First-principles data

HSE06 on r2SCAN geometries run on amorphous Ga-Zn mixed oxide with a molar Ga-to-Zn ratio of 1:1, O atom (bonded to 1 Ga and 2 Zn at 1.81 to 1.90 Å), undefected host, quenched structure no. 7 (remark: such values missed their lab check; a learned potential made the glass) finished: ¹⁷O NMR quadrupolar coupling parameter C_Q = 4.59 MHz
LAK on r2SCAN geometries run on a-InGaZnO (In:Ga:Zn = 2:1:3), O atom (bonded to 1 In, 1 Ga and 2 Zn; 3.99 Å from the defect) at interstitial H (charge +1; as a hydroxyl; nearest metals In at 2.4 Å, Zn at 2.4 Å, Zn at 2.5 Å, Zn at 2.6 Å and Zn at 2.7 Å) (remark: such values missed their lab check; a learned potential made the glass) finished: ¹⁷O NMR quadrupolar coupling parameter C_Q = 2.26 MHz
HSE06 on r2SCAN geometries run on amorphous In-Zn mixed oxide with a molar In-to-Zn ratio of 1:3, O atom (bonded to 1 In and 3 Zn; 2.64 Å from the defect) at an O vacancy holding two H (charge +2; as one H on metal and a hydroxyl; the missing O was bonded to 1 In and 3 Zn; nearest metals In at 1.9 Å, Zn at 2.2 Å, Zn at 2.2 Å, Zn at 2.3 Å and In at 3.3 Å) (remark: such values missed their lab check; a learned potential made the glass) finished: ¹⁷O NMR quadrupolar coupling parameter C_Q = -1.76 MHz
HSE06 on r2SCAN geometries run on amorphous In-Ga mixed oxide with a molar In-to-Ga ratio of 2:1, O atom (bonded to 4 In; 3.74 Å from the defect) at interstitial H (charge +1; as a hydroxyl; nearest metals Ga at 2.4 Å, Ga at 2.4 Å, Ga at 2.4 Å, In at 2.8 Å and In at 2.9 Å) (remark: such values missed their lab check; a learned potential made the glass) finished: ¹⁷O NMR quadrupolar coupling parameter C_Q = -1.72 MHz
r2SCAN meta-GGA run on a-InGaZnO (In:Ga:Zn = 1:1:2), O atom (of a hydroxyl; neighbours Zn at 2.04 Å (which has 5 O), Ga at 2.10 Å (5 O), Zn at 2.15 Å (5 O); H at 0.973 Å; 0.97 Å from the defect) at interstitial H (charge -1; as a hydroxyl; nearest metals Zn at 2.5 Å, Ga at 2.5 Å, Zn at 2.6 Å, Ga at 2.7 Å and Zn at 2.8 Å) (remark: such values missed their lab check; a learned potential made the glass; metals trap two of the electrons, and in HSE06 such forms are almost never as stable as charge +1; includes a lasting rearrangement of the glass) finished: ¹⁷O NMR quadrupolar coupling parameter C_Q = -5.81 MHz, asymmetry parameter of the nuclear quadrupole interaction = 0.48
r2SCAN meta-GGA run on amorphous InGaZnO4 of low density (5.24 g/cm³), O atom (neighbours Ga at 1.84 Å (which has 4 O), Ga at 1.97 Å (5 O), Zn at 2.03 Å (5 O), In at 2.64 Å (5 O); 2.25 Å from the defect) at an O vacancy (charge +2; the missing O was bonded to 1 In and 2 Ga; nearest metals Ga at 2.0 Å, In at 2.6 Å, Zn at 2.8 Å, Ga at 2.8 Å and Ga at 3.2 Å) (remark: such values missed their lab check; a learned potential made the glass; includes a lasting rearrangement of the glass) finished: ¹⁷O NMR quadrupolar coupling parameter C_Q = -3.35 MHz, asymmetry parameter of the nuclear quadrupole interaction = 0.68
r2SCAN meta-GGA run on a-InGaZnO (In:Ga:Zn = 1:1:4), O atom (bonded to 1 In and 3 Zn; 3.58 Å from the defect) at interstitial H (charge -1; as H on metal; nearest metals Zn at 1.9 Å, In at 1.9 Å, Zn at 2.2 Å, Zn at 2.5 Å and Zn at 3.2 Å) (remark: such values missed their lab check; a learned potential made the glass; usually not the lowest form at this charge; includes a lasting rearrangement of the glass; the sign means little, as η is near 1) finished: ¹⁷O NMR quadrupolar coupling parameter C_Q = 2.51 MHz, asymmetry parameter of the nuclear quadrupole interaction = 0.99
HSE06 on r2SCAN geometries run on amorphous In-Ga mixed oxide with a molar In-to-Ga ratio of 1:5, O atom (bonded to 3 Ga at 1.84 to 2.14 Å), undefected host, quenched structure no. 3 (remark: such values missed their lab check; a learned potential made the glass; the sign means little, as η is near 1) finished: ¹⁷O NMR quadrupolar coupling parameter C_Q = -3.64 MHz